Relaxed structures from a DFT study of ClF3 adsorbed on bare Al(111)

They can include metastable forms and reference structures, such as a clean host or a free molecule. Learned potentials proposed many of the starting structures, and made any amorphous part.

A slab (Al64ClF3), relaxed in r2SCAN+rVV10 with the first 32 atoms held:
68
Lattice="11.281 0 0 -5.6405 9.7697 0 0 0 28" pbc="T T F"
Al 0 1.628 5
Al 2.82 1.628 5
Al 5.641 1.628 5
Al 8.461 1.628 5
Al -1.41 4.071 5
Al 1.41 4.071 5
Al 4.23 4.071 5
Al 7.051 4.071 5
Al -2.82 6.513 5
Al 0 6.513 5
Al 2.82 6.513 5
Al 5.641 6.513 5
Al -4.23 8.956 5
Al -1.41 8.956 5
Al 1.41 8.956 5
Al 4.23 8.956 5
Al 1.41 0.814 7.303
Al 4.23 0.814 7.303
Al 7.051 0.814 7.303
Al 9.871 0.814 7.303
Al 0 3.257 7.303
Al 2.82 3.257 7.303
Al 5.641 3.257 7.303
Al 8.461 3.257 7.303
Al -1.41 5.699 7.303
Al 1.41 5.699 7.303
Al 4.23 5.699 7.303
Al 7.051 5.699 7.303
Al -2.82 8.141 7.303
Al 0 8.141 7.303
Al 2.82 8.141 7.303
Al 5.641 8.141 7.303
Al 4.271 7.345 9.544
Al 0.012 0.013 9.581
Al 2.808 0.015 9.615
Al 7.021 2.44 9.606
Al 9.855 2.418 9.575
Al 1.397 2.48 9.608
Al 4.186 2.465 9.608
Al -2.828 4.922 9.612
Al 2.789 4.894 9.605
Al 5.618 4.896 9.603
Al -4.21 7.336 9.594
Al 1.382 7.294 9.611
Al 2.789 9.749 9.61
Al -0.023 4.926 9.651
Al -0.049 9.748 9.658
Al -1.385 7.33 9.811
Al -1.515 3.938 11.792
Al 2.99 6.612 11.782
Al 8.395 1.562 11.937
Al -0.011 1.661 11.901
Al 2.742 1.739 11.931
Al 5.58 1.676 11.898
Al 4.156 4.134 11.921
Al 6.987 4.065 11.896
Al 5.697 6.533 11.899
Al 1.401 8.837 11.915
Al -4.234 9.001 11.906
Al 4.28 8.995 11.868
Al 1.257 4.291 12.034
Al -2.858 6.514 12.025
Al -1.469 9.076 12.113
F 0.838 5.552 13.35
Al 0.09 7.225 13.799
F -1.078 8.701 13.856
Cl -1.891 6.04 14.193
F 0.854 7.409 15.25

A slab (Al64ClF3), relaxed in r2SCAN+rVV10 with the first 32 atoms held:
68
Lattice="11.281 0 0 -5.6405 9.7697 0 0 0 28" pbc="T T F"
Al 0 1.628 5
Al 2.82 1.628 5
Al 5.641 1.628 5
Al 8.461 1.628 5
Al -1.41 4.071 5
Al 1.41 4.071 5
Al 4.23 4.071 5
Al 7.051 4.071 5
Al -2.82 6.513 5
Al 0 6.513 5
Al 2.82 6.513 5
Al 5.641 6.513 5
Al -4.23 8.956 5
Al -1.41 8.956 5
Al 1.41 8.956 5
Al 4.23 8.956 5
Al 1.41 0.814 7.303
Al 4.23 0.814 7.303
Al 7.051 0.814 7.303
Al 9.871 0.814 7.303
Al 0 3.257 7.303
Al 2.82 3.257 7.303
Al 5.641 3.257 7.303
Al 8.461 3.257 7.303
Al -1.41 5.699 7.303
Al 1.41 5.699 7.303
Al 4.23 5.699 7.303
Al 7.051 5.699 7.303
Al -2.82 8.141 7.303
Al 0 8.141 7.303
Al 2.82 8.141 7.303
Al 5.641 8.141 7.303
Al -0.002 0.01 9.571
Al 7.026 2.445 9.574
Al -1.426 2.47 9.613
Al 1.398 2.466 9.562
Al 4.205 2.469 9.569
Al -2.809 4.91 9.639
Al 2.78 4.897 9.602
Al 5.624 4.91 9.605
Al -4.225 7.333 9.598
Al 1.36 7.29 9.618
Al 4.256 7.344 9.553
Al -0.051 9.738 9.642
Al 2.795 9.741 9.593
Al -2.807 9.767 9.61
Al -0.051 4.912 9.803
Al -1.416 7.33 9.807
Al 0.017 1.598 11.831
Al 2.781 1.708 11.845
Al 5.601 1.686 11.836
Al 2.959 6.604 11.781
Al 8.37 1.533 11.855
Al 4.2 4.124 11.9
Al 6.98 4.083 11.886
Al 5.666 6.546 11.915
Al 1.373 8.881 11.927
Al -4.234 8.979 11.871
Al 4.255 8.981 11.882
Al -1.551 3.916 12.05
Al 1.423 4.059 11.976
Al -2.895 6.533 12.066
Al -1.44 9.079 12.232
Al -0.039 6.536 12.258
F 0.923 5.284 13.286
F -1.28 3.596 13.693
F -1.419 9.486 13.874
Cl -1.707 6.517 14.067

A slab (Al64ClF3), relaxed in r2SCAN+rVV10 with the first 32 atoms held:
68
Lattice="11.281 0 0 -5.6405 9.7697 0 0 0 28" pbc="T T F"
Al 0 1.628 5
Al 2.82 1.628 5
Al 5.641 1.628 5
Al 8.461 1.628 5
Al -1.41 4.071 5
Al 1.41 4.071 5
Al 4.23 4.071 5
Al 7.051 4.071 5
Al -2.82 6.513 5
Al 0 6.513 5
Al 2.82 6.513 5
Al 5.641 6.513 5
Al -4.23 8.956 5
Al -1.41 8.956 5
Al 1.41 8.956 5
Al 4.23 8.956 5
Al 1.41 0.814 7.303
Al 4.23 0.814 7.303
Al 7.051 0.814 7.303
Al 9.871 0.814 7.303
Al 0 3.257 7.303
Al 2.82 3.257 7.303
Al 5.641 3.257 7.303
Al 8.461 3.257 7.303
Al -1.41 5.699 7.303
Al 1.41 5.699 7.303
Al 4.23 5.699 7.303
Al 7.051 5.699 7.303
Al -2.82 8.141 7.303
Al 0 8.141 7.303
Al 2.82 8.141 7.303
Al 5.641 8.141 7.303
Al 2.826 0.021 9.593
Al 5.61 0.004 9.567
Al 7.035 2.445 9.567
Al 9.872 2.438 9.583
Al -2.813 4.893 9.566
Al 0.049 4.872 9.609
Al 5.608 4.868 9.6
Al -1.442 7.337 9.581
Al 1.425 7.291 9.609
Al 4.177 7.275 9.633
Al 7.049 7.313 9.593
Al 2.814 9.749 9.563
Al -5.623 9.761 9.588
Al 1.428 2.501 9.674
Al 4.21 2.502 9.668
Al 2.812 4.894 10.181
Al 5.708 1.583 11.846
Al 8.472 1.585 11.847
Al 1.385 8.946 11.833
Al -0.021 1.593 11.906
Al -1.367 4.044 11.868
Al 7.166 4.035 11.858
Al -2.837 6.522 11.884
Al -0.092 6.547 11.853
Al 5.661 6.507 11.882
Al -4.231 8.928 11.896
Al 4.229 8.928 11.872
Al -1.423 8.973 11.894
Al 2.806 1.579 11.967
Al 4.506 4.016 12.212
Al 2.153 5.691 12.826
F 1.696 4.336 13.99
F 4.224 3.811 14.08
Al 2.699 2.877 14.18
Cl 3.072 6.974 14.324
F 2.469 2.281 15.692

A slab (Al64ClF3), relaxed in rev-vdW-DF2 with the first 32 atoms held:
68
Lattice="11.4311 0 0 -5.7155 9.8996 0 0 0 28.3724" pbc="T T F"
Al 0 1.65 5.066
Al 2.857 1.65 5.066
Al 5.716 1.65 5.066
Al 8.573 1.65 5.066
Al -1.429 4.125 5.066
Al 1.429 4.125 5.066
Al 4.286 4.125 5.066
Al 7.145 4.125 5.066
Al -2.857 6.6 5.066
Al 0 6.6 5.066
Al 2.857 6.6 5.066
Al 5.716 6.6 5.066
Al -4.286 9.075 5.066
Al -1.429 9.075 5.066
Al 1.429 9.075 5.066
Al 4.286 9.075 5.066
Al 1.429 0.825 7.4
Al 4.286 0.825 7.4
Al 7.145 0.825 7.4
Al 10.002 0.825 7.4
Al 0 3.3 7.4
Al 2.858 3.3 7.4
Al 5.716 3.3 7.4
Al 8.573 3.3 7.4
Al -1.429 5.775 7.4
Al 1.429 5.775 7.4
Al 4.286 5.775 7.4
Al 7.145 5.775 7.4
Al -2.857 8.249 7.4
Al 0 8.249 7.4
Al 2.858 8.249 7.4
Al 5.716 8.249 7.4
Al 0.01 0.021 9.708
Al 2.841 0.014 9.721
Al 9.994 2.448 9.722
Al 1.411 2.533 9.732
Al 4.245 2.492 9.73
Al 7.124 2.464 9.744
Al -2.852 4.983 9.737
Al 2.837 4.957 9.707
Al 5.711 4.95 9.721
Al -4.251 7.426 9.701
Al 4.335 7.45 9.66
Al -0.01 5.005 9.792
Al 1.392 7.394 9.76
Al -0.06 9.867 9.801
Al 2.816 9.882 9.754
Al -1.4 7.432 10.006
Al 3.044 6.687 11.915
Al -1.533 3.989 11.974
Al 5.795 6.605 12.033
Al -4.303 9.117 12.038
Al 4.33 9.11 12.038
Al 8.499 1.556 12.137
Al -0.012 1.69 12.074
Al 5.67 1.695 12.058
Al 2.749 1.813 12.077
Al 7.099 4.106 12.072
Al 4.213 4.185 12.063
Al 1.395 8.906 12.123
Al -2.883 6.596 12.213
Al 1.216 4.525 12.272
Al -1.539 9.263 12.279
F 0.78 5.74 13.645
F -1.161 8.927 14.046
Al 0.042 7.441 14.064
Cl -1.989 6.24 14.414
F 0.745 7.648 15.56

A slab (Al64ClF3), relaxed in vdW-DF2 with the first 32 atoms held:
68
Lattice="11.5698 0 0 -5.7849 10.0198 0 0 0 28.7168" pbc="T T F"
Al 0 1.67 5.128
Al 2.892 1.67 5.128
Al 5.785 1.67 5.128
Al 8.678 1.67 5.128
Al -1.446 4.175 5.128
Al 1.446 4.175 5.128
Al 4.338 4.175 5.128
Al 7.231 4.175 5.128
Al -2.892 6.68 5.128
Al 0 6.68 5.128
Al 2.892 6.68 5.128
Al 5.785 6.68 5.128
Al -4.338 9.185 5.128
Al -1.446 9.185 5.128
Al 1.446 9.185 5.128
Al 4.338 9.185 5.128
Al 1.446 0.835 7.49
Al 4.338 0.835 7.49
Al 7.231 0.835 7.49
Al 10.124 0.835 7.49
Al 0 3.34 7.49
Al 2.892 3.34 7.49
Al 5.785 3.34 7.49
Al 8.678 3.34 7.49
Al -1.446 5.845 7.49
Al 1.446 5.845 7.49
Al 4.338 5.845 7.49
Al 7.231 5.845 7.49
Al -2.892 8.349 7.49
Al 0 8.349 7.49
Al 2.892 8.349 7.49
Al 5.785 8.349 7.49
Al 4.327 2.476 9.796
Al 7.284 2.462 9.812
Al 1.41 2.566 9.835
Al 2.817 4.992 9.839
Al 5.803 5.007 9.774
Al -2.851 5.068 9.822
Al -4.226 7.505 9.784
Al 4.314 7.526 9.798
Al -2.897 10 9.818
Al 5.773 10.008 9.837
Al -1.421 2.509 9.908
Al -0.006 5.079 9.879
Al 2.858 9.981 9.908
Al 1.341 7.514 10.04
Al -0.078 9.895 9.971
Al -1.492 7.447 10.752
Al 5.876 1.697 12.123
Al 4.374 4.139 12.085
Al 7.279 4.12 12.13
Al 5.795 6.617 12.072
Al -4.378 9.098 12.146
Al 0.018 1.639 12.206
Al 2.768 1.928 12.22
Al -1.414 4.251 12.249
Al 2.963 6.568 12.19
Al 8.781 1.715 12.301
Al 4.45 9.113 12.256
Al 1.763 9.243 12.48
Al -1.697 9.582 12.538
Al -3.131 6.543 12.903
Al 0.786 5.448 13.432
F -1.164 9.158 14.306
F 0.289 6.815 14.645
Al 0.543 8.627 14.67
Cl -3.055 6.554 15.092
F 0.903 9.06 16.244
